Simulation summary

When interstitial H in amorphous In-Ga oxide (In:Ga = 1:5) (180-atom sample no. 3) is calculated with HSE06 + transition-state theory with r²SCAN prefactors (remark: a learned potential made the glass; the activation energy is too high, to judge by measurements), the log10 of the diffusion prefactor in cm²/s (charge +1, 100 to 400 °C) is -0.8. We ran DD-PBE0 + transition-state theory with r²SCAN prefactors on interstitial H in amorphous In2O3 (180-atom sample no. 4) (remark: a learned potential made the glass; the activation energy is too high, to judge by measurements) and found that its log10 of the diffusion prefactor in cm²/s (charge +1, 100 to 400 °C) is -0.9. We ran HSE06 (relaxed in HSE06) + transition-state theory with r²SCAN prefactors on interstitial H in amorphous In-Ga-Zn oxide (In:Ga:Zn = 1:3:6) (154-atom sample no. 1) (remark: a learned potential made the glass; the activation energy is too high, to judge by measurements) and found that its log10 of the diffusion prefactor in cm²/s (charge +1, 100 to 400 °C) is -1.6.